First-principles data

Calculations on MoFeP(010) surface [Pnma, no. 62] (3.6 Å film) with PBEsol (remark: doubtful) yield a density of states within about 0.2 eV of the Fermi energy of 1.034 states/eV per atom.